Computed values

formula & system & functional & remark & result \\
\hline
P-doped ZnSe (F-43m, 6.25% of Se sites substituted, 1.4×10²¹ cm⁻³) & periodic array of neutral dopants, at the undoped r2SCAN lattice, no spin-orbit coupling & LAK on r²SCAN geometries & the same calculation in HSE06 missed its lab check & calculated shift in band-gap energy when the undoped host is given as many holes, balanced by a uniform negative background charge 0.025 eV; blue shift of the absorption edge of the undoped host at the same hole concentration in jellium 0.437 eV; conductivity effective mass of the undoped host with an equal hole concentration in jellium 0.747 m₀; unscreened plasma energy of the pristine host with as many holes and a uniform compensating background charge 1.59 eV \\
InGaZnO₄:Br (R3m, 2.78% substitution on the O site, [Br] = 1.4×10²¹ cm⁻³) & crystal with Ga and Zn in separate layers, periodic array of neutral dopants, site beside 1 Ga and 3 Zn, at the undoped r2SCAN lattice, site symmetry m, no spin-orbit coupling & TASK on r²SCAN geometries & the same calculation in HSE06 missed its lab check & calculated energy gap change of the dopant-free host with an equal number of excess electrons in a homogeneous neutralizing background -0.034 eV; upward shift of the absorption onset energy (pristine host, same electron density, uniform neutralising background) 1.243 eV; electron optical mass in the jellium-doped pure host at equal carrier density 0.473 m₀; unscreened ħω_p (undoped host, same electron count, jellium background) 1.99 eV \\
Si-doped AlAs (F-43m, 6.8×10²⁰ cm⁻³, 3.12% of Al sites substituted) & periodic array of neutral dopants, at the undoped r2SCAN lattice, no spin-orbit coupling & TASK on r²SCAN geometries & the same calculation in HSE06 missed its lab check & calculated energy gap change of the dopant-free host with an equal number of excess electrons in a homogeneous neutralizing background -0.054 eV; electron optical mass in the jellium-doped pure host at equal carrier density 0.383 m₀; unscreened ħω_p (undoped host, same electron count, jellium background) 1.57 eV \\
Al-doped ZnSe (F-43m, 3.4×10²⁰ cm⁻³, 1.56% of Zn sites substituted) & periodic array of neutral dopants, at the undoped r2SCAN lattice, no spin-orbit coupling & LAK on r²SCAN geometries & the same calculation in HSE06 missed its lab check & calculated energy gap change of the dopant-free host with an equal number of excess electrons in a homogeneous neutralizing background -0.003 eV; upward shift of the absorption onset energy (pristine host, same electron density, uniform neutralising background) 0.874 eV; electron optical mass in the jellium-doped pure host at equal carrier density 0.312 m₀; unscreened ħω_p (undoped host, same electron count, jellium background) 1.23 eV \\